DFT results

Calculations on Ni₄La₂AsPN₂ [#38] with GGA-PBEsol yield a volume of 13.8 Å³ per atom. With TM, we obtain for PbSrSb₂O₄Cl₂ [#38] a theoretical smallest direct gap of 2.864 eV. Calculations on MgCaSb [#139] with MS-PBEl yield a theoretical band gap of 0.00 eV. Calculations on ScZrNi2 [Amm2] with vdW-DF-cx yield a formation energy of -0.49 eV per atom. Calculations on Al₃Ga₄PAs₆ [#160] (-3% [0001] uniaxial strain) with HSE yield a theoretical smallest direct gap of 1.587 eV, an energy relative to the unstrained cell of 9.205 meV/atom and a uniaxial stress, positive in tension of -4.343 GPa. With RPA@r2SCAN, we obtain for CdAg2ZrS4 [I-4] a formation energy of -0.85 eV per atom. Calculations on SnGaTi₄ [#12] with r²SCAN yield a phonon-limited resistivity at 300 K of 32.2 μΩ cm. Calculations on Fe₂La₂O₃S₂ [#139] with r2SCAN+rVV10 yield a magnetic moment of 0.89 μB per atom.